monoclinic ZnMgTe2 (Pm); r2SCAN meta-GGA; effective mass of electrons 0.17 m0
orthorhombic Sn2MgCaO6 (Pmn21), in the CaMgTi2O6 lattice; mBJ; effective mass of electrons 0.44 m0
tetragonal Al8As7Sb (I-42m); r2SCAN meta-GGA; effective mass of electrons 0.32 m0
orthorhombic Hg2MgSSe2 (Cmc21); mBEEF; effective mass of electrons 0.11 m0
rhombohedral CTe14 (R-3m); HSE06+D3; effective mass of electrons 0.27 m0
monoclinic C7H3F2P (P21/m); rVV10; effective mass of electrons 2.48 m0
monoclinic POF (P21), ε_[001] = +2.4%, uniaxial; r2SCAN+D3(BJ); effective mass of electrons 1.95 m0
tetragonal Ge5SSe3Te (I4mm); mBEEF; effective mass of electrons 0.22 m0
C10H6Ga2F4N4 (C2/m), +3% uniaxial strain along [001]; HISS (remark: doubtful); effective mass of electrons 3.31 m0
trigonal GeBi4STe6 (P-3m1); r2SCAN+rVV10; effective mass of electrons 0.26 m0
trigonal Mo2WSe4Te2 (P3m1), ε_[11-20] = +1.2%, uniaxial; HSE06+D3; effective mass of electrons 0.57 m0
In2GaAlN4 (Imm2), +1% biaxial strain in the (001) plane; r2SCAN meta-GGA; effective mass of electrons 0.15 m0
monoclinic Ca2GeSe4 (P21/m); WC (remark: doubtful); effective mass of electrons 0.68 m0
Y2Si2O7 (Fd-3m), +0.5% uniaxial strain along [110]; DFT (PBEsol) (remark: doubtful); effective mass of electrons 1.23 m0
C14H24Si2 (C2/m); HSE06+D3 (remark: doubtful); effective mass of electrons 2.33 m0
Sc2Se2Te (Immm), +1% biaxial strain in the (001) plane; mBJ; effective mass of electrons 0.78 m0